Calculated properties

[r²SCAN+rVV10] β-Si₃N₄(0001) slab with 6.0 NH₂ and 6.0 NH surface sites per nm², reaction N-Zr(NMe2)3* + N2H4 → N-Zr(NMe2)2(NHNH2)* + HNMe2 (co-reactant's ligand exchange; following N-H* + Zr(NMe2)4 → N-Zr(NMe2)3* + HNMe2; the grafted Zr is bonded to one NH and one NH2 of the surface), in-plane supercell area of 1.50 nm² (remark: not checked against measurements): final-state energy with the by-product desorbed, referenced to the isolated reactants = -0.16 eV, ΔE_rxn (separated reactants → separated products, best site found) = -0.37 eV, ΔE (separated reactants → adsorbed products, before desorption) = -0.30 eV, energy required to desorb the gaseous product = 0.14 eV
[optB88-vdW//rev-vdW-DF2] *CH₂CH₂NCH₂ → *C₂H₄ + *CH₂N on the Al-terminated (101̄1) facet of Ni₂Al₃ (remark: not checked against measurements): reaction energy with each species adsorbed separately = -0.88 eV
[optB88-vdW//rev-vdW-DF2] reaction AlH(N(CH3)2)2* → AlH(N(CH3)2)* + N(CH3)2* on Al-terminated NiAl(100) (remark: this method puts whole depositions too far uphill): reaction energy with each species adsorbed separately = 0.14 eV
[rev-vdW-DF2//r²SCAN+rVV10] InP (001) (clean, 2x4 mixed-dimer reconstruction), reaction Si2H6(g) → SiH3* + SiH3* (dissociative adsorption; SiH3 goes to the P atom and SiH3 to the In atom) at the two atoms of one dimer (bare In and bare P), A = 2.77 nm² per surface cell (remark: not checked against measurements; the path's product lies well above the lowest): reaction energy with the separated reactants as the zero of energy, to the product = 0.02 eV
[r²SCAN+rVV10//rev-vdW-DF2] CHCCCHO + O → CHCCCO + OH reaction with all species adsorbed on Ir(100) (remark: not checked against measurements): reaction energy with each species adsorbed separately = -0.12 eV
[RPBE//rev-vdW-DF2] dissociation of adsorbed HCHO into adsorbed HCO and H on N(CH₃)₂-precovered Mo(110) (4.5 N(CH₃)₂ per nm²), in-plane cell area 1.12 nm² (remark: not checked against measurements; the layer rearranges into a higher form than its reference, and a lower one may exist): reaction energy with each species adsorbed separately = -0.41 eV
[rev-vdW-DF2] elementary step RuH(PF₃)₄* → RuH(PF₃)₃* + PF₃* on RuAl(110) with mixed Al/Ru termination (remark: this method puts whole depositions too far uphill): reaction energy with each species adsorbed separately = -0.99 eV
[r²SCAN+rVV10] otherwise clean Si(001)-(2×1) with all first-layer atoms being Ge, reaction SiH2Cl* → SiH2* + Cl* (decomposition of an adsorbed fragment; the group's Cl moves to a surface Ge atom that is three or more bonds from its site, and its Si atom bonds to a surface Ge atom that is two bonds from its site) at the two atoms of one dimer (Ge-SiH2Cl and Ge-Cl), A = 2.36 nm² per surface cell (remark: not checked against measurements; the reference surface relaxed to a lower form): energy change of the reaction = 0.37 eV, reaction energy for forming the product at the most favourable site found = -0.02 eV
[rev-vdW-DF2] the reaction Pt(acac)2* + O* → Pt(acac)* + CH3C(O)2CHC(CH3)O* on Pt(111), acac: acetylacetonate (remark: this method puts whole depositions too far uphill): reaction energy with each species adsorbed separately = 0.71 eV
[rev-vdW-DF2] the reaction SiH4* → SiH3* + H* on Ni/Si-terminated NiSi(111) precovered with 1.9 dmap per nm², 1.54 nm² cell, dmap: 1-dimethylamino-2-propoxide (remark: not checked against measurements; an adsorbed state may be short-lived; the layer rearranges into a lower form than its reference; the layer has a lower arrangement that the search missed): reaction energy with each species adsorbed separately = -1.07 eV
[rev-vdW-DF2] reaction Ru(Me-amd)2(CO)2* + H* → Ru(Me-amd)(CO)2* + HMe-amd* on Ru(0001), HMe-amd: N,N'-dimethylacetamidine, Me-amd: N,N'-dimethylacetamidinate (remark: this method puts whole depositions too far uphill; a ligand is bound by another atom than usual): reaction energy with each species adsorbed separately = -0.32 eV
[rev-vdW-DF2] reaction Al(CH3CH(CH2)CH3)2(Me-amd)* → Al(CH3CH(CH2)CH3)(Me-amd)* + CH3CH(CH2)CH3* on Al/Cu-terminated η2-CuAl(001) (axes b < c < a), Me-amd: N,N'-dimethylacetamidinate (remark: this method puts whole depositions too far uphill): reaction energy with each species adsorbed separately = -1.00 eV
[rev-vdW-DF2//r²SCAN+rVV10] 5-coordinated surface site of ScF₃ (100), ligand transfer F* + Zn(CH3)2 → CH3* + ZnF(CH3), which hands CH3 to a top Sc atom (originally bonded to 5 F), surface area of 1.62 nm² per cell (remark: not checked against measurements; the product has a lower form): energy change of reaction, separated reactants to products after desorption = 2.07 eV
[RPBE//rev-vdW-DF2] reaction Ti(CH3)Cp2* → TiCp2* + CH3* on Si/Ti-terminated Ti5Si3(0001) (remark: this method puts whole depositions too far uphill; the program warned about an electronic state; an adsorbate's ring lies on the surface, and has nearly left its metal): reaction energy with each species adsorbed separately = -0.85 eV
[optB88-vdW//rev-vdW-DF2] the reaction cyclo[CH(SiCl3)CHCHCHCH]* → (Cp)* + SiCl3* on Sc/Si-terminated ScSi(010) (axes c < a < b) (remark: not checked against measurements): reaction energy with each species adsorbed separately = -2.35 eV
[RPBE//r²SCAN+rVV10] fluorinated monoclinic HfO2(-111), with 18.3 F per nm², ligand transfer F* + CF3COOH → CF3COO* + HF, which hands CF3COO to a top Hf atom (originally bonded to 5 F and 3 O), 1.31 nm² cell (remark: not checked against measurements; the ligand ends on another atom; the starting site has a lower form; the surface is metastable, as it has a lower form): energy change of reaction, separated reactants to products after desorption = 0.51 eV
[optB88-vdW//rev-vdW-DF2] SiH₃CH₃* dissociation to SiH₂CH₃* and H* on N(CH₃)₂-precovered (3.7 nm⁻²), Si-terminated C54-TiSi₂(111), in-plane cell area 1.36 nm² (remark: not checked against measurements): reaction energy with each species adsorbed separately = -0.05 eV
[rev-vdW-DF2//r²SCAN+rVV10] bare GaN(101̄0) slab, etch step *NH2 + *NH → *N + NH3(g) (NH3 forming from NH2 and a neighbouring NH; once the site has reacted with 3 HBr), simulation cell of 0.99 nm² (remark: not checked against measurements; other bonds change too; the initial surface may have a lower form): reaction energy (to the separated products, at the best site found) = 3.14 eV
[r²SCAN on r²SCAN+rVV10 geometries] LaAlO₃ with an amorphous structure, reaction Al-O + H2S → Al-SH + H-O of one molecule with one Al-O bond, lowest among the bonds of this kind examined (remark: the same calculation in r2SCAN+rVV10 missed its lab check on reaction energies; a learned potential made the glass; the search is unsure in glasses with a metal; the attacked bond doesn't fully break; includes a lasting rearrangement of the glass): net reaction energy E_rxn (reference: molecule in vacuum and empty glass matrix, negative values favorable) = 0.49 eV
[optB88-vdW//rev-vdW-DF2] elementary step SiH₃Cl(ads) → SiH₃(ads) + Cl(ads) on PF₃-precovered (2.9 nm⁻²) δ-Ni₂Si(100) with Ni termination, indexed in the b < a < c setting, in-plane cell area 1.05 nm² (remark: not checked against measurements; an adsorbed state may be short-lived; it may split as it lands; the layer rearranges into a higher form than its reference, and a lower one may exist): reaction energy with each species adsorbed separately = -0.33 eV
[rev-vdW-DF2 on r²SCAN+rVV10 geometries] ZnSnO₃ with an amorphous structure, reaction Zn-O + H2O → Zn-OH + H-O of one molecule with one Zn-O bond, one typical site: 1.99 Å bond, attacked Zn with 4 O neighbors, leaving O with 4 Zn neighbors, angles to the bond 90°, 109° and 113° (remark: the same calculation in r2SCAN+rVV10 missed its lab check on reaction energies; a learned potential made the glass; other bonds change too; the search is unsure in glasses with a metal; the energy may include a settling of the glass; the search may have missed a lower form): net reaction energy E_rxn (reference: molecule in vacuum and empty glass matrix, negative values favorable) = 1.59 eV
[rev-vdW-DF2] reaction H2* + Cl* → HCl* + H* on Si-terminated MnP-type RhSi(011) (axes b < a < c) precovered with 8.8 Cl per nm², in-plane cell area 1.58 nm² (remark: not checked against measurements): reaction energy with each species adsorbed separately = 0.04 eV
[r²SCAN+rVV10//rev-vdW-DF2] the reaction Mo(NH)I3* → MoNI3* + H* on Mo/N-terminated β-Mo2N(001) (remark: this method puts whole depositions too far uphill; the program warned about an electronic state): reaction energy with each species adsorbed separately = -0.22 eV
[r²SCAN+rVV10//rev-vdW-DF2] CH₄* → CH₃* + H* step on the (101) face of Al/Cu-terminated θ-CuAl₂ (remark: not checked against measurements): reaction energy with each species adsorbed separately = -0.12 eV